crystal; symmetry; case; theory; remark; result
HgSc5Cr5F30; No. 38; -; r2SCAN+U; -; bulk modulus B 88 GPa
CoMo6Te6; No. 12; -; r2SCAN+rVV10; the magnetic order is undecided; net magnetization 0.14 μ_B/atom
Zn3InN3; No. 137; no spin; r2SCAN; -; "volumetric mass density 6.56 g cm⁻³; cohesive energy (E_coh) 2.88 eV/atom; Fermi-level density of states 0.008 per eV per atom"
Ga3S4; Cmcm; -; r2SCAN+rVV10; -; V/N 22.9 Å^3/atom
TiMoC2; R-3m; -; PBEsol+DMFT at 600 K with a fixed double counting, paramagnetic; -; "paramagnetic DMFT band gap 0.0 eV; DMFT mass renormalization 1.09; linear specific-heat coefficient γ (DMFT, per f.u.) 3.4 mJ/(mol K²); maximum root-mean-square z component of the instantaneous local moment in DMFT 1.73 μ_B; maximum single-axis long-lived local moment of the paramagnetic phase from DMFT 0.09 μ_B"
WOI2; No. 59; -; HSE06+D3; -; "computed direct gap Eg^dir 0.66 eV; volumetric mass density 7.05 g cm⁻³"
ZnBe2Se3; No. 36; -; r2SCAN+rVV10; -; "volumetric mass density 4.74 g cm⁻³; decomposition energy ΔEd (compound minus competing phases) 11 meV atom⁻¹; cohesive energy (E_coh) 3.82 eV/atom"
Ag2TaXeF11; No. 15; -; HSE06+D3; -; formation energy from the elements -1.86 eV/atom
ordered Mg0.5Cd0.5Se; No. 122; -; r2SCAN+rVV10; -; V/N 27.1 Å^3/atom
LiBa4MnWTeO12; P3m1; -; r2SCAN+U; -; bulk modulus B 102 GPa
Ti2GeO5; P21/c; -; r2SCAN+U+rVV10; -; V/N 11.7 Å^3/atom
NiTi2V2N3; No. 11; -; r2SCAN; -; "maximum local magnetic moment 1.31 μ_B; magnetisation μ0M 0.00 T; magnitude of the spin polarisation of the Fermi-level density of states 0.00 %"